First-principles data

cubic Sc2O3 (Ia-3), Si on Sc's site next to Si on Sc's site | HSE06 | (3+/2+) defect level above the top of the valence band 0.62 eV | (3+/2+) defect level below the bottom of the conduction band 5.07 eV | (2+/0) defect level above the top of the valence band 4.90 eV | (2+/0) defect level below the bottom of the conduction band 0.79 eV | (0/2−) defect level above the top of the valence band 5.10 eV | (0/2−) defect level below the bottom of the conduction band 0.60 eV
rhombohedral K$_{2}$SrNb$_{6}$Cl$_{18}$ (R$\bar{3}$, no. 148), (0001) slab, terminated by a half layer of Sr, with KCl$_{3}$ beneath | r2SCAN | occupied surface-state energy referenced to the valence band top 0.16 eV | tensile surface stress τ averaged over in-plane directions -0.4 N/m
argutite (GeO$_{2}$), Si$_{\mathrm{Ge}}$–F$_{\mathrm{O}}$ pair | HSE06 | magnetic moment (q = +1) 0 μ_B
tetragonal Ba$_{2}$SrRuO$_{6}$ (I4/m, no. 87), (101) slab, terminated by a half layer of Sr, with O beneath | r2SCAN | surface relaxation Δz of the outer Sr atoms (relative to the slab center, outward positive) -0.07 Å
orthorhombic Sr$_{3}$AlP$_{3}$ (Cmce, no. 64), Sr$_{\mathrm{i}}$ defect | r2SCAN+rVV10 with HSE06 band edges (remark: further charges may be stable) | (2+/+) defect level above the top of the valence band 1.66 eV | (2+/+) defect level below the bottom of the conduction band 0.14 eV | (+/0) defect level above the top of the valence band 1.76 eV | (+/0) defect level below the bottom of the conduction band 0.03 eV
Nb$_{3}$Te$_{0.75}$Au$_{0.25}$ (Pm$\bar{3}$n, no. 223), random mixed crystal | r2SCAN | alloy mixing energy E$_{mix}$ -0.7 meV per atom | mixing enthalpy interaction parameter -0.014 eV per shared site | net spin magnetization 0.00 μB per atom | calculated density 9.68 g cm⁻³ | unit-cell volume increase over the Vegard value 0.1 %
SrCa4O5 (C2/m), Ca vacancy, site 4i at 0.4 0 0.6 | r2SCAN with HSE06 band edges | emission FWHM at 300 K for electron capture in charge state -1 0.58 eV
Al, dilute-limit Hf incorporation | r2SCAN (remark: it replaces Al) | solution energy referenced to the solute's elemental chemical potential -0.97 eV | dissolution energy at saturation 0.79 eV | ΔV on adding the solute 7.4 Å³ per solute atom | E$_{bind}$ of the solute with its most strongly bound neighboring vacancy -0.24 eV